DFT results

K3ScCl6 (P2_1/c) / r²SCAN+rVV10 / nearest-neighbour bond length d(Sc–Cl): 2.46 Å / nearest-neighbour bond length d(K–Cl): 2.96 Å
BaAu4Ga2Al (R-3m) / r2SCAN / nearest-neighbour bond length d(Au–Ga): 2.59 Å / nearest-neighbour bond length d(Au–Al): 2.60 Å / nearest-neighbour bond length d(Ba–Au): 3.45 Å
CrSi4P4 (P1) / r2SCAN / nearest-neighbour bond length d(Si–P): 2.22 Å / nearest-neighbour bond length d(Cr–P): 2.39 Å
CaNi2SiP (P4/nmm) / r2SCAN / nearest-neighbour bond length d(Ni–P): 2.27 Å / nearest-neighbour bond length d(Ni–Si): 2.32 Å / nearest-neighbour bond length d(Ca–P): 2.95 Å
La2Cu4AgGe3 (P-4m2) / r2SCAN / nearest-neighbour bond length d(Cu–Ge): 2.39 Å / nearest-neighbour bond length d(Cu–Ag): 2.52 Å / nearest-neighbour bond length d(La–Cu): 3.21 Å
K3Ca2SnCl9 (P-3m1) / r²SCAN+rVV10 / nearest-neighbour bond length d(Ca–Cl): 2.64 Å / nearest-neighbour bond length d(Sn–Cl): 2.78 Å / nearest-neighbour bond length d(K–Cl): 3.39 Å
MgAu7Al2 (I4/mmm) / r2SCAN / nearest-neighbour bond length d(Au–Al): 2.59 Å / shortest Au–Au bond length: 2.88 Å / nearest-neighbour bond length d(Mg–Au): 2.88 Å
BaLa2Zn3 (P4/mmm) / r2SCAN / nearest-neighbour bond length d(La–Zn): 3.22 Å / nearest-neighbour bond length d(Ba–Zn): 3.55 Å
Ni12ZnGe3 (P4/mmm) / r2SCAN / nearest-neighbour bond length d(Ni–Ge): 2.47 Å / shortest Ni–Ni bond length: 2.48 Å / nearest-neighbour bond length d(Ni–Zn): 2.50 Å
Na3(NH)(NH2) (Pm) / r2SCAN / nearest-neighbour bond length d(N–H): 1.02 Å / nearest-neighbour bond length d(Na–N): 2.29 Å
La2Ge2Bi (Cmmm) / r²SCAN+rVV10 / shortest Ge–Ge bond length: 2.55 Å / nearest-neighbour bond length d(Ge–Bi): 3.01 Å / nearest-neighbour bond length d(La–Ge): 3.17 Å
TlAgZrTeSeS (P2_1/m) / r²SCAN+rVV10 / nearest-neighbour bond length d(Zr–S): 2.59 Å / nearest-neighbour bond length d(Ag–Se): 2.61 Å / nearest-neighbour bond length d(Ag–Te): 2.83 Å / nearest-neighbour bond length d(Tl–S): 3.24 Å
Ba6N3H2Cl (P-3m1) / r²SCAN+rVV10 / nearest-neighbour bond length d(Ba–N): 2.75 Å / nearest-neighbour bond length d(Ba–H): 3.00 Å / nearest-neighbour bond length d(Ba–Cl): 3.30 Å
BaAcAsTe (R3m) / r²SCAN+rVV10 / nearest-neighbour bond length d(Ac–As): 3.15 Å / nearest-neighbour bond length d(Ba–As): 3.36 Å / nearest-neighbour bond length d(Ac–Te): 3.43 Å
CoV5O12 (P1) / r²SCAN+U / nearest-neighbour bond length d(V–O): 1.65 Å / nearest-neighbour bond length d(Co–O): 2.02 Å
AcAlMoO6 (P312) / r2SCAN / nearest-neighbour bond length d(Al–O): 1.90 Å / nearest-neighbour bond length d(Mo–O): 1.91 Å / nearest-neighbour bond length d(Ac–O): 2.54 Å
AgScSe2 (P-3m1) / r2SCAN / nearest-neighbour bond length d(Sc–Se): 2.72 Å / nearest-neighbour bond length d(Ag–Se): 2.87 Å
La2YScO (P4/mmm) / r²SCAN+rVV10 / nearest-neighbour bond length d(Y–O): 2.29 Å / nearest-neighbour bond length d(La–O): 2.63 Å / nearest-neighbour bond length d(La–Sc): 3.49 Å
Ti3Ge (Cmcm) / r2SCAN / nearest-neighbour bond length d(Ti–Ge): 2.74 Å / shortest Ti–Ti bond length: 2.76 Å
Cs3CoCl5 (I4/mcm) / r²SCAN+U+rVV10 / nearest-neighbour bond length d(Co–Cl): 2.27 Å / nearest-neighbour bond length d(Cs–Cl): 3.40 Å
La2Pa2Te7 (Imm2) / r²SCAN+rVV10 / nearest-neighbour bond length d(Pa–Te): 3.06 Å / nearest-neighbour bond length d(La–Te): 3.14 Å
CaSn2Ge (P4/mmm) / r2SCAN / nearest-neighbour bond length d(Ca–Ge): 3.23 Å / shortest Sn–Sn bond length: 3.23 Å
Hf6CP2 (P2_1/c) / r2SCAN / nearest-neighbour bond length d(Hf–C): 2.24 Å / nearest-neighbour bond length d(Hf–P): 2.59 Å
Ca7Pd2Au2 (Imm2) / r2SCAN / nearest-neighbour bond length d(Ca–Pd): 2.94 Å / nearest-neighbour bond length d(Ca–Au): 3.04 Å
Nd2Mo2O7 (I4_1/a) / r²SCAN+U / nearest-neighbour bond length d(Mo–O): 2.02 Å / nearest-neighbour bond length d(Nd–O): 2.28 Å
Cu2Mn3TiS8 (R-3m) / r2SCAN / nearest-neighbour bond length d(Cu–S): 2.25 Å / nearest-neighbour bond length d(Mn–S): 2.42 Å / nearest-neighbour bond length d(Ti–S): 2.43 Å
CsFe(CN)3 (Fm-3m) / r2SCAN / nearest-neighbour bond length d(C–N): 1.17 Å / nearest-neighbour bond length d(Fe–C): 1.89 Å / nearest-neighbour bond length d(Fe–N): 1.93 Å / nearest-neighbour bond length d(Cs–N): 3.57 Å
Ca2TaN3 (Cmce) / r2SCAN / nearest-neighbour bond length d(Ta–N): 1.89 Å / nearest-neighbour bond length d(Ca–N): 2.36 Å
BaAg2VS4 (I222) / r2SCAN / nearest-neighbour bond length d(V–S): 2.23 Å / nearest-neighbour bond length d(Ag–S): 2.47 Å / nearest-neighbour bond length d(Ba–S): 3.29 Å
HfAuGe2 (P4/nmm) / r2SCAN / shortest Au–Au bond length: 2.76 Å / shortest Ge–Ge bond length: 2.76 Å / nearest-neighbour bond length d(Au–Ge): 2.77 Å / nearest-neighbour bond length d(Hf–Ge): 2.82 Å
CsRbSnI4 (I4mm) / r²SCAN+rVV10 / nearest-neighbour bond length d(Sn–I): 3.05 Å / nearest-neighbour bond length d(Rb–I): 3.63 Å / nearest-neighbour bond length d(Cs–I): 3.70 Å
NaGa3Te5 (R32) / r²SCAN+rVV10 / nearest-neighbour bond length d(Ga–Te): 2.60 Å / nearest-neighbour bond length d(Na–Te): 3.21 Å